DFT results

With GAM, we obtain for Sn2VO6 [C2/m] an enthalpy of formation of -1.56 eV per atom.

Calculations on Hg4CdS2Se3 [Cm] with r2SCAN meta-GGA (remark: doubtful) yield an enthalpy of formation of -0.33 eV per atom.

With r2SCAN meta-GGA, we obtain for AlGa4P2As3 [Cm] an enthalpy of formation of -0.52 eV per atom.

Calculations on Mo3WS3Te5 [Pm] with rVV10 yield an enthalpy of formation of -0.40 eV per atom.

With r2SCAN+D3(BJ), we obtain for a 2D form of SnTaS4 [C2/m] (1L) (remark: doubtful: it includes the strain energy of another functional's geometry) an enthalpy of formation of -0.76 eV per atom.

Calculations on CaSiO3-walstromite with TM yield an enthalpy of formation of -3.11 eV per atom. As measured, it has a formation enthalpy of -1630 kJ/mol (wollastonite, 298 K, derived from reaction equilibria, phase equilibrium experiments).

Calculations on Cd6ZnHgS6Te2 [P1] with SevenNet-l3i5 (machine-learned potential) yield an enthalpy of formation of -0.52 eV per atom.

Calculations on AlNi3Ta2 [P6_3/mmc] with DFT (PBEsol) yield an enthalpy of formation of -0.38 eV per atom.

With HSE06 hybrid DFT, we obtain for Ru2Y3Ge4 [C2/m] (remark: doubtful: it includes the strain energy of another functional's geometry) an enthalpy of formation of -0.89 eV per atom.

With HSE06+D3(BJ), we obtain for SnTiHfS6 [Cm] (remark: doubtful: it includes the strain energy of another functional's geometry) an enthalpy of formation of -1.28 eV per atom.

With LDA+SOC, we obtain for Cu2LuYC2 [Fmmm] (remark: doubtful: it includes the strain energy of another functional's geometry) an enthalpy of formation of -0.19 eV per atom.

With r2SCAN meta-GGA, we obtain for BiInAu3Sb [Amm2] an enthalpy of formation of -0.11 eV per atom.

With optB88-vdW, we obtain for a 2D form of AuAsTe [Pca2_1] (1L) (remark: doubtful: it includes the strain energy of another functional's geometry) an enthalpy of formation of 0.13 eV per atom.

With DFT-LDA, we obtain for SnRbCsBr6 [F-43m] an enthalpy of formation of -1.58 eV per atom.

Calculations on CrZrGe [P-62m] with r2SCAN meta-GGA (remark: doubtful: it includes the strain energy of another functional's geometry) yield an enthalpy of formation of -0.53 eV per atom.

Calculations on Co2RhSc3Ge3 [Amm2] with DFT (PBEsol) yield an enthalpy of formation of -0.84 eV per atom.